DFT results

Compound; Symmetry; Method; Result
tetragonal PrOBr; P4/nmm; r²SCAN+rVV10; "average frequency weighted by the Pr partial VDOS 138 1/cm; average frequency weighted by the O partial VDOS 407 1/cm; average frequency weighted by the Br partial VDOS 109 1/cm"
tetragonal La₂Cu₂O₂SeS; P4mm; DFT-r2SCAN; "average frequency weighted by the La partial VDOS 136 1/cm; average frequency weighted by the Cu partial VDOS 87 1/cm; average frequency weighted by the O partial VDOS 380 1/cm; average frequency weighted by the Se partial VDOS 137 1/cm; average frequency weighted by the S partial VDOS 218 1/cm"
cubic ordered W₀.₅Mo₀.₅; Fd-3m; DFT-r2SCAN; "average frequency weighted by the W partial VDOS 156 1/cm; average frequency weighted by the Mo partial VDOS 208 1/cm"
Tl2TeS3; Pnma; r²SCAN+rVV10; "average frequency weighted by the Tl partial VDOS 44 1/cm; average frequency weighted by the Te partial VDOS 124 1/cm; average frequency weighted by the S partial VDOS 185 1/cm"